At the WC level, cubic PbHfO3 [Pm-3m] (at 4 GPa, started as Pmmm) shows an enthalpy relative to the Pm-3m structure of 0.00 meV/atom.
According to PET-OMat-S (machine-learned potential), orthorhombic NbO<sub>3</sub>Sr [Imma, #74] (5 GPa) has an enthalpy relative to the Pm-3m structure of -9.69 meV/atom.
According to PBEsol+D3, orthorhombic strontium stannate [Imma, #74] (2.5 GPa) (remark: doubtful: it includes the strain energy of another functional's geometry) has an enthalpy relative to the Pm-3m structure of -42.83 meV/atom.
At the SevenNet-l3i5 (machine-learned potential) level, rhombohedral lanthanum aluminate (9 GPa) shows an enthalpy relative to the Pm-3m structure of -3.44 meV/atom.
At the PBE+D3 level, CsHgBr3 [Amm2] (at 0.5 GPa) (remark: doubtful) shows an enthalpy relative to the Pm-3m structure of -0.65 meV/atom.
At the PET-OMat-S (machine-learned potential) level, rhombohedral AlS<sub>3</sub>Y [R-3c, #167] (2.5 GPa) shows an enthalpy relative to the Pm-3m structure of -337.5 meV/atom.
At the PBE level, α-tin [Fd-3m, #227] (0.5 GPa) (remark: doubtful) shows an enthalpy relative to the Pm-3m structure of -64.06 meV/atom.
According to rigid-ion Morse (force field), cubic barium zirconate [Pm-3m, #221] (pressure: 8 GPa, input structure: R3m) has an enthalpy relative to the Pm-3m structure of 0.00 meV/atom.
At the PBE level, cubic strontium zirconate (geometry optimized under 5 GPa from a Pmmm cell) shows an enthalpy relative to the Pm-3m structure of 0.00 meV/atom.
At the revPBE level, BaTiO3 [Amm2] (at 4 GPa) shows an enthalpy relative to the Pm-3m structure of -9.21 meV/atom.
At the MEAM (force field) level, orthorhombic Fe<sub>3</sub>Pd [Cmmm, #65] (3 GPa) shows an enthalpy relative to the Pm-3m structure of 131.5 meV/atom.